Simulation summary

tetragonal ThGeTe4 in P4mm
functional: r2SCAN+D4
theoretical density: 7.38 g cm⁻³
energy relative to competing phases: 106 meV per atom
Fermi-level density of states: 0.18 per eV per atom

trigonal Pt2Al2Ge in P-3m1
functional: r2SCAN meta-GGA
magnetic moment: 0.0 μ_B/atom

HfZr2N3 in R-3m
functional: DFT (PBEsol)
resistivity ρ at 300 K: 26 uOhm cm

orthorhombic Rb3AgPdO4 in Cmcm
functional: r2SCAN meta-GGA
energy relative to competing phases: 6 meV per atom
cohesive energy Ec: 3.31 eV per atom

monoclinic lithium platinate in C2/m, temperature: 300
functional: r2SCAN meta-GGA
largest eigenvalue of κ_lat (r2SCAN, phonon BTE, T = 300 K): 4.73 W/m-K
lattice thermal conductivity along the least conductive direction at 300 K (BTE, r2SCAN): 2.92 W/m-K
anisotropy factor κ_lat(max)/κ_lat(min) at T = 300 K from the BTE with the r2SCAN meta-GGA: 1.62
average LTC at 300 K excluding isotope scattering, from r2SCAN Boltzmann transport calculations: 4.11 W/m-K
mean relative spectral width of the phonon modes at 300 K from Boltzmann transport theory at the r²SCAN level: 5.4 %
phonon MFP at 50% of cumulative κL at 300 K from the Boltzmann transport equation with r2SCAN: 17.8 nm

rhombohedral La2SnBr2 in R-3m
functional: r2SCAN with independent particles and rev-vdW-DF2's gap, where absorption reaches 1 per μm
remark: by direct transitions alone, 0.19 eV above the indirect gap
absorption onset (α = 1 μm⁻¹): 0.39 eV

PtCdSb in F-43m
functional: a learned potential, on a structure that the potential relaxed and DFT didn't
MLIP-relaxed volume (no DFT relaxation): 21.30 Å3/atom
MLIP formation energy (MLIP-relaxed structure, no DFT relaxation): -0.376 eV per atom
energy relative to competing phases from a machine-learning potential, on a geometry optimized with the potential but not with DFT: 60 meV per atom

ZnIn2S4 in P21/m
functional: r2SCAN+rVV10
highest hole effective mass in any crystal direction: 6.79 m₀
VB1–VB2 splitting at the VBM: 0.23 eV
minimum energy separation to the next conduction band for states near the CBM: 0.44 eV
minimum splitting between the top two valence bands near the VBM: 0.14 eV
mean in-plane effective mass of holes mh*: 4.40 m₀

monoclinic titanium(IV) oxysulfate in P2_1/c
functional: HSE06 hybrid DFT
computed band gap: 4.8 eV

rhombohedral BaCaNCl in R3m
functional: HSE06 hybrid DFT
computed band gap: 2.6 eV

rhombohedral CaOsCuH6 in R3m
functional: r2SCAN meta-GGA
theoretical density: 5.80 g cm⁻³
energy relative to competing phases: 225 meV per atom
cohesive energy Ec: 3.25 eV per atom
Fermi-level density of states: 0.29 per eV per atom

Na4ZnPCl3 in P63/mmc
functional: r2SCAN+rVV10
magnetic moment: 0.0 μ_B/atom